Calculated properties

Q: What does DFT-r2SCAN give for an O atom (bonded to 2 Ga and 1 Zn; 3.33 Å from the defect) at interstitial H (charge -1; as H on metal; nearest metals Ga at 1.6 Å, Ga at 2.5 Å, Zn at 2.6 Å, Ga at 2.9 Å and Ga at 3.1 Å) in amorphous Ga-Zn oxide (Ga:Zn = 2:1) (remark: such values missed their lab check; a learned potential made the glass; usually not the lowest form at this charge)?
A: The NQCC C_Q for ¹⁷O is 5.86 MHz and the EFG asymmetry parameter η is 0.55.

Q: What does DFT-r2SCAN give for an O atom (bonded to 4 In; 3.74 Å from the defect) at interstitial H (charge +1; as a hydroxyl; nearest metals Ga at 2.4 Å, Ga at 2.4 Å, Ga at 2.4 Å, In at 2.8 Å and In at 2.9 Å) in amorphous In-Ga oxide (In:Ga = 2:1) (remark: such values missed their lab check; a learned potential made the glass)?
A: The NQCC C_Q for ¹⁷O is -1.64 MHz and the EFG asymmetry parameter η is 0.45.

Q: What does LAK on r²SCAN geometries give for an O atom (bonded to 2 In and 1 Ga; 3.64 Å from the defect) at interstitial H (charge +1; as a hydroxyl; nearest metals Ga at 2.5 Å, In at 2.6 Å, In at 2.9 Å, Ga at 3.1 Å and Ga at 3.2 Å) in non-crystalline In-Ga oxide of metal composition In:Ga = 1:1 (remark: such values missed their lab check; a learned potential made the glass)?
A: The NQCC C_Q for ¹⁷O is 3.07 MHz.

Task: estimate the HSE06 on r²SCAN geometries result for an O atom (bonded to 2 In and 1 Ga; 2.85 Å from the defect) at an O vacancy holding one H (charge +1; as H on metal; the missing O was bonded to 3 In and 1 Ga; nearest metals Ga at 1.9 Å, In at 2.3 Å, In at 2.5 Å, In at 2.8 Å and In at 3.5 Å) in amorphous In-Ga-Zn oxide (In:Ga:Zn = 10:1:1) (remark: such values missed their lab check; a learned potential made the glass).
Answer: NQCC C_Q for ¹⁷O 5.32 MHz

Q: What does DFT-r2SCAN give for an O atom (bonded to 2 In and 2 Ga at 1.90 to 2.41 Å) in amorphous In-Ga-Zn oxide (In:Ga:Zn = 3:2:1) (defect-free, quenched sample 3) (remark: such values missed their lab check; a learned potential made the glass)?
A: The NQCC C_Q for ¹⁷O is -4.01 MHz and the EFG asymmetry parameter η is 0.56.

Task: estimate the HSE06 on r²SCAN geometries result for an O atom (bonded to 3 Ga; 3.26 Å from the defect) at interstitial H (charge -1; as a hydroxyl; nearest metals Ga at 2.4 Å, Ga at 2.6 Å, Zn at 2.6 Å, Ga at 2.7 Å and Zn at 2.9 Å) in non-crystalline Ga-Zn oxide of metal composition Ga:Zn = 5:1 (remark: such values missed their lab check; a learned potential made the glass; metals trap two of the electrons; includes a lasting rearrangement of the glass).
Answer: NQCC C_Q for ¹⁷O 5.51 MHz

Q: What does LAK on r²SCAN geometries give for an O atom (bonded to 2 Ga and 2 Zn; 2.51 Å from the defect) at interstitial H (charge -1; as H on metal; nearest metals Ga at 1.6 Å, Zn at 2.2 Å, Ga at 2.5 Å, Zn at 2.9 Å and Zn at 3.0 Å) in non-crystalline Ga-Zn oxide of metal composition Ga:Zn = 1:1 (remark: such values missed their lab check; a learned potential made the glass; usually not the lowest form at this charge)?
A: The NQCC C_Q for ¹⁷O is -2.36 MHz.

Task: estimate the DFT-r2SCAN result for an O atom (bonded to 3 Ga; 2.95 Å from the defect) at an O vacancy holding one H (charge -1; as H on metal; the missing O was bonded to 1 In, 1 Ga and 1 Zn; nearest metals Zn at 2.2 Å, Ga at 2.2 Å, In at 2.5 Å, Ga at 2.8 Å and Zn at 3.1 Å) in amorphous mixed oxide of indium, gallium and zinc in the atomic proportions 1:4:1 (remark: such values missed their lab check; a learned potential made the glass; it may ionize in a larger cell; metals trap two of the electrons, and in HSE06 such forms are almost never as stable as charge +1; the sign means little, as η is near 1).
Answer: NQCC C_Q for ¹⁷O 3.85 MHz and EFG asymmetry parameter η 0.91

Task: estimate the HSE06 on r²SCAN geometries result for an O atom (bonded to 4 Zn; 3.38 Å from the defect) at interstitial H (charge +1; as a hydroxyl; nearest metals Zn at 2.3 Å, Zn at 2.4 Å, In at 2.5 Å, In at 2.7 Å and Zn at 2.9 Å) in non-crystalline In-Zn oxide of metal composition In:Zn = 1:5 (remark: such values missed their lab check; a learned potential made the glass).
Answer: NQCC C_Q for ¹⁷O -1.76 MHz

Task: estimate the DFT-r2SCAN result for an O atom (bonded to 3 Ga; 3.96 Å from the defect) at an O vacancy holding one H (charge -1; as H on metal; the missing O was bonded to 1 In and 2 Ga; nearest metals Ga at 1.7 Å, In at 1.8 Å, Ga at 2.2 Å, Ga at 3.2 Å and Ga at 3.3 Å) in non-crystalline In-Ga oxide of metal composition In:Ga = 1:5 (remark: such values missed their lab check; a learned potential made the glass; metals trap two of the electrons, and in HSE06 such forms are almost never as stable as charge +1).
Answer: NQCC C_Q for ¹⁷O 5.38 MHz and EFG asymmetry parameter η 0.49

Task: estimate the HSE06 on r²SCAN geometries result for an O atom (bonded to 1 Ga and 3 Zn; 3.92 Å from the defect) at interstitial H (charge +1; as a hydroxyl; nearest metals Zn at 2.4 Å, In at 2.5 Å, Zn at 2.6 Å, Ga at 2.8 Å and Zn at 3.5 Å) in amorphous mixed oxide of indium, gallium and zinc in the atomic proportions 1:3:2 (remark: such values missed their lab check; a learned potential made the glass).
Answer: NQCC C_Q for ¹⁷O -2.90 MHz

Q: What does LAK on r²SCAN geometries give for an O atom (bonded to 2 In and 1 Ga; to 3 In and 1 Ga without the defect; 2.91 Å from the defect) at an O vacancy with one H 2.6 Å away (charge -1; as H on metal; the missing O was bonded to 2 In and 1 Zn; the metals nearest to the vacant site are In at 1.5 Å, In at 1.9 Å, Zn at 3.3 Å, Zn at 3.4 Å and Zn at 3.5 Å) in InGaZnO4 in a low-density amorphous state at 5.53 g/cm³ (remark: such values missed their lab check; a learned potential made the glass; the structure isn't a minimum in HSE06; metals trap two of the electrons, and in HSE06 such forms are almost never as stable as charge +1)?
A: The NQCC C_Q for ¹⁷O is 4.24 MHz.